{"formula": "Y3Au2/ZnTe(001) interface", "xc": "r2SCAN with HSE06 band edges", "remark": "this method failed its lab check", "n-type barrier height [eV]": 1.03, "p-type barrier height [eV]": 0.93}
{"formula": "cubic InP(110)/cubic BaZrO3(110) interface", "xc": "r2SCAN+rVV10", "work per unit area to separate the interface into two free surfaces [J/m2]": 1.24, "shortest nearest-neighbour distance across the interface [Å]": 2.18, "interface dipole [eV]": 1.27}
{"formula": "crystalline Zr3WC4 on amorphous ZrO2 with 2 O/nm² between them", "xc": "r²SCAN", "remark": "a learned potential made the glass", "work function of the separated electrode [eV]": 4.512, "unrelaxed interfacial separation energy per unit area [J/m2]": 4.030}
{"formula": "In(101) on Al2O3(01−12) (corundum structure)", "xc": "r2SCAN+rVV10", "interfacial distance [Å]": 2.47}
{"formula": "rhombohedral KHoS2(10-14)/tetragonal ZnSnAs2(110)", "xc": "r2SCAN+rVV10 with HSE06 band edges", "remark": "4f levels left out", "valence band discontinuity ΔE_v (positive if higher in KHoS2) [eV]": -1.18, "conduction band discontinuity ΔE_c (positive if higher in KHoS2) [eV]": 1.36}
{"formula": "WS2 on SnSb2Te4", "xc": "r2SCAN+rVV10 with HSE06 band edges", "conduction band discontinuity ΔE_c (positive if higher in WS2) [eV]": 0.650}
{"formula": "crystalline Ta3MoN4 on amorphous HfO2 with 7 O/nm² between them", "xc": "r²SCAN", "remark": "a learned potential made the glass; this method failed its lab check", "gate electrode EWF [eV]": 5.235}
{"formula": "P4/nmm BiOF(001) on Fd-3m Ca2Ta2O7(100)", "xc": "r2SCAN+rVV10 with HSE06 band edges", "valence band discontinuity ΔE_v (positive if higher in BiOF) [eV]": -1.45}
{"formula": "Te in place of Si at the interface of NiSi(101) on Si(111)", "case": "1.95×10¹⁴ per cm²", "xc": "r²SCAN", "remark": "an idealized interface; this method failed its lab check", "interface segregation energy E_seg with respect to bulk Si [eV]": -2.28, "impurity segregation energy (interface minus bulk NiSi) [eV]": -2.29, "transfer energy from bulk Si to bulk NiSi [eV]": 0.01, "electron Schottky barrier height shift, doped minus undoped [eV]": -0.10}
{"formula": "cubic GaAs(100)/cubic GaP(100), fit 2", "xc": "r2SCAN+rVV10", "valence band discontinuity ΔE_v (positive if higher in GaAs) [eV]": 0.46}
{"formula": "IrSi/Si(110) interface, with Se segregation", "xc": "r²SCAN", "interfacial energy γ [J/m2]": 0.95}
{"formula": "Al0.6Ge0.4O1.7 on a 4H-SiC substrate", "xc": "r2SCAN with hybrid band edges", "remark": "a learned potential made the glass; this method failed a lab check: barrier for electrons", "conduction band discontinuity ΔE_c (positive if higher in Al0.6Ge0.4O1.7) [eV]": 0.571}